DFT results

[r2SCAN + spin-orbit coupling] barium tungsten oxide Ba3WO6 in Fm-3m, No. 225, mobile holes (h⁺): Seebeck coefficient at 300 K (doping 1e+18 per cm³) = 842 μV/K, Seebeck coefficient at 300 K (doping 1e+19 per cm³) = 643 μV/K, Seebeck coefficient at 300 K (doping 1e+20 per cm³) = 445 μV/K, Seebeck coefficient at 300 K (doping 1e+21 per cm³) = 246 μV/K
[HSE06 + spin-orbit coupling] GaSi3C3N in Pm, No. 6, mobile holes (h⁺): Seebeck coefficient at 300 K (doping 1e+18 per cm³) = 488 μV/K, Seebeck coefficient at 300 K (doping 1e+19 per cm³) = 294 μV/K, Seebeck coefficient at 300 K (doping 1e+20 per cm³) = 129 μV/K, Seebeck coefficient at 300 K (doping 1e+21 per cm³) = 53 μV/K
[HSE06 + spin-orbit coupling] double perovskite TiMgLa2O6, free carriers (electrons): Seebeck coefficient at 300 K (doping 1e+18 per cm³) = -640 μV/K, Seebeck coefficient at 300 K (doping 1e+19 per cm³) = -443 μV/K, Seebeck coefficient at 300 K (doping 1e+20 per cm³) = -258 μV/K, Seebeck coefficient at 300 K (doping 1e+21 per cm³) = -138 μV/K
[r2SCAN + spin-orbit coupling] lanthanum gold antimonide La3Au3Sb4 in I-43d, No. 220, free carriers (electrons) (remark: The undoped crystal's own electrons and holes change the coefficient by 10 μV/K or more up to 10¹⁸ per cm³ at 600 K and up to 10¹⁹ at 900 K, and the second set's often at heavier doping and lower temperature too. Those values hang on the gap, and on giving electrons and holes the same relaxation time. r2SCAN usually makes a gap too narrow. HSE06 gives these bands a gap of 0.77 eV): Seebeck coefficient at 300 K (doping 1e+18 per cm³) = -433 μV/K, Seebeck coefficient at 300 K (doping 1e+19 per cm³) = -246 μV/K, Seebeck coefficient at 300 K (doping 1e+20 per cm³) = -122 μV/K, Seebeck coefficient at 300 K (doping 1e+21 per cm³) = -40 μV/K
[HSE06 + spin-orbit coupling] Ag2KSbS4 in I-42m, No. 121, mobile holes (h⁺): Seebeck coefficient at 300 K (doping 1e+18 per cm³) = 422 μV/K, Seebeck coefficient at 300 K (doping 1e+19 per cm³) = 230 μV/K, Seebeck coefficient at 300 K (doping 1e+20 per cm³) = 79 μV/K, Seebeck coefficient at 300 K (doping 1e+21 per cm³) = 50 μV/K
[r2SCAN + spin-orbit coupling] Ba3Hf2Se7 in I4/mmm, electrons (remark: The undoped crystal's own electrons and holes change the coefficient by 10 μV/K or more up to 10¹⁸ per cm³ at 600 K and up to 10¹⁹ at 900 K, and the second set's often at heavier doping and lower temperature too. Those values hang on the gap, and on giving electrons and holes the same relaxation time. r2SCAN usually makes a gap too narrow. HSE06 gives these bands a gap of 0.94 eV): Seebeck coefficient at 300 K (doping 1e+18 per cm³) = -409 μV/K, Seebeck coefficient at 300 K (doping 1e+19 per cm³) = -216 μV/K, Seebeck coefficient at 300 K (doping 1e+20 per cm³) = -70 μV/K
[HSE06 + spin-orbit coupling] Hg2CdO2(SO4) in P-1, electrons: Seebeck coefficient at 300 K (doping 1e+18 per cm³) = -404 μV/K, Seebeck coefficient at 300 K (doping 1e+19 per cm³) = -213 μV/K, Seebeck coefficient at 300 K (doping 1e+20 per cm³) = -69 μV/K
[r2SCAN + spin-orbit coupling] CaHfP2O8 in C2/m, No. 12, mobile holes (h⁺): Seebeck coefficient at 300 K (doping 1e+18 per cm³) = 761 μV/K, Seebeck coefficient at 300 K (doping 1e+19 per cm³) = 563 μV/K, Seebeck coefficient at 300 K (doping 1e+20 per cm³) = 364 μV/K, Seebeck coefficient at 300 K (doping 1e+21 per cm³) = 164 μV/K
[HSE06 + spin-orbit coupling] strontium platinum germanide SrPtGe3 in I4mm, No. 107, mobile holes (h⁺): Seebeck coefficient at 300 K (doping 1e+18 per cm³) = -2 μV/K, Seebeck coefficient at 300 K (doping 1e+19 per cm³) = -2 μV/K, Seebeck coefficient at 300 K (doping 1e+20 per cm³) = -2 μV/K, Seebeck coefficient at 300 K (doping 1e+21 per cm³) = -2 μV/K
[HSE06 + spin-orbit coupling] RhSbS in P213, No. 198, mobile holes (h⁺): Seebeck coefficient at 300 K (doping 1e+18 per cm³) = 530 μV/K, Seebeck coefficient at 300 K (doping 1e+19 per cm³) = 334 μV/K, Seebeck coefficient at 300 K (doping 1e+20 per cm³) = 157 μV/K, Seebeck coefficient at 300 K (doping 1e+21 per cm³) = 55 μV/K
[HSE06 + spin-orbit coupling] indium gallium fluoride In5GaF8 in I-4, No. 82, free carriers (electrons): Seebeck coefficient at 300 K (doping 1e+18 per cm³) = -540 μV/K, Seebeck coefficient at 300 K (doping 1e+19 per cm³) = -343 μV/K, Seebeck coefficient at 300 K (doping 1e+20 per cm³) = -160 μV/K, Seebeck coefficient at 300 K (doping 1e+21 per cm³) = -44 μV/K
[r2SCAN + spin-orbit coupling] neodymium zinc germanide Nd2Zn6Ge3 in P-62m, No. 189, mobile holes (h⁺) (remark: The undoped crystal's own electrons and holes change the coefficient by 10 μV/K or more up to 10²⁰ per cm³ at 300 K, up to 10²¹ at 600 K and up to 10²¹ at 900 K, and the second set's often at heavier doping and lower temperature too. Those values, of which some even have their sign reversed, hang on the overlap, and on giving electrons and holes the same relaxation time. r2SCAN can close a real gap): Seebeck coefficient at 300 K (doping 1e+18 per cm³) = -17 μV/K, Seebeck coefficient at 300 K (doping 1e+19 per cm³) = -17 μV/K, Seebeck coefficient at 300 K (doping 1e+20 per cm³) = -15 μV/K, Seebeck coefficient at 300 K (doping 1e+21 per cm³) = 24 μV/K